Within optB88-vdW, a substitutional Ga impurity at the Al site (Ga_Al) in intermetallic TaRuCoAl [F-43m] (1 in 8) is found to have a DOS within ~0.4 eV of EF of 0.596 states/eV per atom, a spin polarization P close to the Fermi level of 40.26 %, a net μ_spin per cell of 7.798 μB and a highest spin magnetic moment among all atomic sites of 0.814 μB.
Sr substituting for La in LaPt2B [P3212] (1 in 9) was studied in HSE06, where its DOS within ~0.4 eV of EF equals 0.219 states/eV per atom.
Within HSE06, Ca3Pd9B2Ge [P-3] is found to have a DOS within ~0.4 eV of EF of 0.275 states/eV per atom.
Au substituting for Cu in Ca2LaCu [P4mm] (1 in 8) was studied in HSE06, where its DOS within ~0.4 eV of EF equals 0.906 states/eV per atom.
Within TPSS, Mg substituting for Ca in CaScS2 [R-3m] (1 in 7) is found to have a DOS within ~0.4 eV of EF of 0.418 states/eV per atom.
Within HSE06, L10 VIr [P4/mmm] is found to have a DOS within ~0.4 eV of EF of 0.765 states/eV per atom.
Ga8TaTe7 [Pm] (middle pair) was studied in rVV10, where its DOS within ~0.4 eV of EF equals 0.373 states/eV per atom and its defect–defect interaction energy (negative if attractive) equals -0.836 eV.
Within PBEsol, a neutral vacancy on the Sr sublattice (V_Sr) in intermetallic SrPdIn [P31m] (27-atom cell) is found to have a DOS within ~0.4 eV of EF of 0.535 states/eV per atom.
Within LDA, a substitutional Ga impurity at the Al site (Ga_Al) (site 4 of 4) in intermetallic Mo3Al8 [C2/m] (1 in 24) (remark: doubtful: the average over energy may be far from the value at the Fermi level itself, and can even change the other way) is found to have a DOS within ~0.4 eV of EF of 0.205 states/eV per atom.
Within r2SCAN+D3(BJ)-ATM, intermetallic Nb3Pd2 [I4/mmm] is found to have a DOS within ~0.4 eV of EF of 0.705 states/eV per atom.
Within LDA, CoPt3 [Pm-3m] is found to have a DOS within ~0.4 eV of EF of 1.390 states/eV per atom, a spin polarization P close to the Fermi level of -41.59 % and a highest spin magnetic moment among all atomic sites of 1.742 μB. In the lab, it shows an ordered moment of 1.64 μB (Cu3Au type, for Co, atomically ordered).
A substitutional Ir impurity at the W site (Ir_W) in intermetallic WAl5 [P6322] (1 in 8) was studied in HSE06, where its DOS within ~0.4 eV of EF equals 0.179 states/eV per atom.
Within r²SCAN, intermetallic YGa6 [P4/nbm] is found to have a DOS within ~0.4 eV of EF of 0.183 states/eV per atom.
Within OFR2, a neutral vacancy on the La sublattice (V_La) in intermetallic LaScGa2 [P4/mmm] (32-atom cell) is found to have a DOS within ~0.4 eV of EF of 0.645 states/eV per atom.
Ru2GeSi [Fm-3m] was studied in OFR2, where its DOS within ~0.4 eV of EF equals 0.198 states/eV per atom.
Within PBEsol, La2Ta2O5Se2 [I4/mmm] is found to have a DOS within ~0.4 eV of EF of 0.336 states/eV per atom, an isotropic shear modulus μ (Hill approximation) of 60.50 GPa, an E_Hill of 156.2 GPa, a single-crystal elastic constant C11 of 281.5 GPa, a single-crystal elastic constant C12 of 98.04 GPa and a single-crystal elastic constant C13 of 61.46 GPa.